Computed values

According to ωB97M-V//ωB97X-D3(BJ), dissociative electron attachment to gas-phase HfHCl2 yielding HfCl2⁻ + H (remark: not checked against measurements) has a thermodynamic threshold (T = 0 K) of 1.67 eV.